DFT results

TaSe2 (tantalum diselenide) [R-3m, #166] / vdW-DF2 / calculated energy gap: 0.0 eV [measured: TaSe2 (phase not stated): band gap 0 eV (a metal, no gap)]
NaGaO2 (sodium gallate) [I-42d, #122], (110) slab, 7.3 Å film / MS1 / calculated energy gap: 2.8 eV
Hf5TiRh4 [P4/mmm], (101) surface, 9.6 Å film / r2SCAN+SOC / calculated energy gap: 0.0 eV
Al2Ba2O9SrTi [P-3m1, #164] / MS2 / calculated energy gap: 0.0 eV
MoV3 [Cmcm, #63] / r2SCAN+D3(BJ)-ATM / calculated energy gap: 0.0 eV
PdRh2Ru(11-20) surface [R-3m, #166], 5.4 Å film / HSE12 / calculated energy gap: 0.0 eV
Fe2PdTi3(110) surface [P4/mmm, #123], 8.1 Å film / HSE06 / calculated energy gap: 0.0 eV
HfMn2O8W(010) surface [Cmmm, #65], 3.5 Å film / PBEsol+DMFT (remark: not the ground state) / calculated energy gap: 2.9 eV